Simulation summary

## cubic AlZnRhIr in #216
PBEsol+DMFT results
largest long-lived d-shell local moment in the paramagnetic state: 0.044 Bohr magnetons
maximum instantaneous local moment of a d shell: 1.105 Bohr magnetons
quasiparticle mass renormalization: 1.044

## tetragonal Pd5LaCaP2 in #123
r2SCAN+SOC results
N(E) within ~0.4 eV of EF: 0.234 states/eV per atom